First-principles data

SrZn5 (P6/mmm) / GGA-PBEsol / resistivity from phonons at 300 K (in the basal plane): 16.77 μΩ cm / resistivity from phonons at 300 K (along c): 10.77 μΩ cm / electron-phonon coupling constant λ: 0.444 / electrons' mean free path at 300 K: 9.458 nm
Pt2Ga3 (P-3m1), (0001)-plane biaxial strain: +1.5%, cell clamped out of plane / GGA-PBEsol / resistivity from phonons at 300 K (in the basal plane): 15.15 μΩ cm / resistivity from phonons at 300 K (along c): 27.67 μΩ cm / electron-phonon coupling constant λ: 0.395 / electrons' mean free path at 300 K: 10.36 nm